## the 180° domain wall on (010) in polar orthorhombic (Pca21) Hf0.500Zr0.500O2, with the tetragonal pattern reversed and the polar layers in register, which is locally Pbca, one random arrangement of 168 sites
HSE06 on r2SCAN+rVV10 geometries results
remark: not checked against measurements
γDW: -11 mJ/m²

## amorphous In-Ga oxide (In:Ga = 1:5), O atom (neighbours Ga at 1.86 Å (which has 4 O), Ga at 1.90 Å (4 O), Ga at 1.92 Å (4 O); 3.82 Å from the defect) at an O vacancy (charge +2; the missing O was bonded to 1 In and 2 Ga; nearest metals In at 1.9 Å, Ga at 2.0 Å, Ga at 2.6 Å, Ga at 2.7 Å and In at 3.3 Å), 1 eV broadening, energy scale calibrated to ZnO's measured peak
r2SCAN with half a core hole results
remark: such values missed their lab check; a learned potential made the glass; includes a lasting rearrangement of the glass
O K-edge onset energy (σ = 0.25 Mb): 533.64 eV
O K-edge XAS intensity-weighted average energy (IWAE, 528–548 eV): 539.19 eV
1st peak energy in O K-XANES (of 3 peaks): 536.7 eV
hν at the 2nd of 3 O K-edge absorption maxima: 539.0 eV
O K-edge absorption peak energy (3rd of 3 peaks): 546.6 eV

## 4H-SiC (space group P63mc), vanadium (V, which isn't a vacancy) on Si's site next to a vacancy of Si, 4H polytype, charge -1, spin 1, on the hexagonal site of Si and the quasi-cubic site of Si, about Cs symmetry, nucleus: Si with 4 C at 1.83 to 1.91 Å, 3.68 Å from the atom with the most spin, mean of 2 alike
DD-PBE0 on HSE06 geometries results
remark: the isotropic part lacks core polarization
²⁹Si isotropic hyperfine coupling constant: 11.7 MHz
anisotropic part b of the silicon-29 hyperfine interaction (where A∥ = a + 2b): -0.58 MHz

## ZrB2 (space group P6/mmm), antimony hopping between interstitial positions
optB86b-vdW on r2SCAN geometries results
remark: not checked against measurements
migration barrier within the (001) plane: 3.28 eV
upper limit on the migration energy for diffusion in all three dimensions: 5.86 eV
energy of the true interstitial relative to the lowest-energy configuration, in which it occupies a host site: 3.54 eV
interstitial migration energy Em along a path that never takes a substitutional site: 2.59 eV